DFT results

* GaBa3N3 in No. 176: Boltzmann equation in r²SCAN r2SCAN BTE coherent share of κ_lat at room temperature 9.58 %, max-to-min anisotropy ratio of the phonon thermal conductivity at room temperature from r²SCAN BTE calculations 1.79, smallest eigenvalue of the κ_L tensor at room temperature (r2SCAN-BTE) 1.86 W/m·K, average frequency-normalised phonon linewidth at room temperature (Boltzmann transport, r2SCAN) 3.20 %, κ_l,avg (300 K, phonon BTE, r2SCAN) 2.35 W/m·K
* Si2BAs in I-42d: Boltzmann equation in r²SCAN r2SCAN BTE coherent share of κ_lat at room temperature 0.19 %, max-to-min anisotropy ratio of the phonon thermal conductivity at room temperature from r²SCAN BTE calculations 1.02, smallest eigenvalue of the κ_L tensor at room temperature (r2SCAN-BTE) 87.32 W/m·K, average frequency-normalised phonon linewidth at room temperature (Boltzmann transport, r2SCAN) 0.19 %, average κ_L (r2SCAN, 300 K) 88.7 W/m·K